Calculated properties

compound, space group, system, functional, remark, tantalum-181 axial hyperfine constant (A∥ − a)/2 [MHz]
HfZrO4, Pc, "N on O's site next to Ta on Hf's site, polar orthorhombic phase, Hf and Zr in alternate (001) planes, charge +1, spin 1/2, on the O site with 2 Hf and 1 Zr at a mean 2.11 Å, about C1 symmetry, nucleus: Ta with 1 N at 2.00 Å and 6 O at 2.01 to 2.17 Å, part of the defect, 2.0 Å from the atom with the most spin", DD-PBE0 on HSE06 geometries, transition-metal guests' couplings missed their lab check; this charge is never the stable one; the isotropic part lacks core polarization, 2.33
sapphire (Al2O3), -, "Ta interstitial (Ta_i), charge +2, spin 1/2, about Ci symmetry, nucleus: Ta with 6 O at 2.08 to 2.11 Å and 2 Al at 2.33 Å, part of the defect and with the most spin", DD-PBE0 on HSE06 geometries, "transition-metal guests' couplings missed their lab check; this charge is never the stable one; the orbital term is left out, and may be large; the isotropic part lacks core polarization", -62.9
GaN, -, "Ta atom occupying a Ga lattice site (Ta_Ga), charge +1, spin 1/2, about Cs symmetry, nucleus: Ta with 4 N at 1.98 to 2.05 Å, part of the defect and with the most spin", DD-PBE0 on HSE06 geometries, "transition-metal guests' couplings missed their lab check; the orbital term is left out, and may be large; the isotropic part lacks core polarization", 58.7